Simulation summary

formula  symmetry  case  method  volume [Å³/atom]
Mg<sub>2</sub>SSe  P3m1  +2% uniaxial deformation along [0001]  r2SCAN+D3(BJ)  24.3
Mo<sub>2</sub>GaC MAX phase  P6<sub>3</sub>/mmc  -  PET-OMat-S (machine-learned potential)  13.5
half-Heusler YNiBi  F-43m  +3% equibiaxial strain in (001)  r2SCAN+rVV10  23.1
ScTaO4  Cmc21  -  SevenNet-l3i5 (machine-learned potential)  13.1